We ran r²SCAN on r²SCAN+rVV10 geometries on a free-standing (211) film of 5 cation layers cut from antipolar orthorhombic (Pbca) ZrO2 (indexed on a 10.1 × 5.3 × 5.1 Å cell, with 4 × (O replaced by NH) on each face per 91 Å² cell) (remark: not checked against measurements; sensitive to the arrangement of H) and found that its absolute vacuum-level difference between the two surfaces is 0.00 eV.
We ran r²SCAN on r²SCAN+rVV10 geometries on a 6-cation-layer (10-11) free-standing slab of La2O3 in the hexagonal P-3m1 phase (indexed on a 3.9 × 3.9 × 6.1 Å cell, 2×1 cell, with 3 HF taken up on each face per 55 Å² cell) (remark: not checked against measurements; sensitive to the arrangement of H) and found that its absolute vacuum-level difference between the two surfaces is 0.01 eV.
When a free-standing (110) film of 10 cation layers cut from zinc blende (F-43m) GaN (indexed on a 4.5 × 4.5 × 4.5 Å cell, 2×2 cell, with 3 H2O taken up on each face per 57 Å² cell) is calculated with LDA on r²SCAN+rVV10 geometries (remark: not checked against measurements; sensitive to the arrangement of H), the absolute vacuum-level difference between the two surfaces is 0.00 eV.
We ran r²SCAN+rVV10 on a freestanding Hf0.5Zr0.5O2 membrane with (001) faces and 8 cation layers, derived from the tetragonal P42/nmc polymorph (indexed on a 3.6 × 3.6 × 5.2 Å cell, Hf and Zr in alternate planes, with 2 H2O taken up on each face per 26 Å² cell) (remark: not checked against measurements; it may have no barrier to the lower form; sensitive to the arrangement of H; only metastable) and found that its absolute vacuum-level difference between the two surfaces is 0.82 eV and its ionisation energy change ΔIE from the bare film (bulk band-edge reference, two-face average) is -2.43 eV.
We ran r²SCAN on r²SCAN+rVV10 geometries on an unsupported c-HfO2(111) film (P-43m, 5 cation layers) (with 4 H2O taken up on each face per 44 Å² cell) (remark: not checked against measurements; the film left that phase as it relaxed, and what it became depends on the search; some molecules are loosely bound and turn easily; sensitive to the arrangement of H) and found that its absolute vacuum-level difference between the two surfaces is 3.42 eV.
We ran LDA on r²SCAN+rVV10 geometries on a free-standing α-Ga2O3(10-10) slab (corundum, R-3c) with 10 cation layers (indexed on a 5.0 × 5.0 × 13.4 Å cell, with 7 H2O taken up on each face per 67 Å² cell) (remark: not checked against measurements; some molecules are loosely bound and turn easily; sensitive to the arrangement of H) and found that its absolute vacuum-level difference between the two surfaces is 0.79 eV.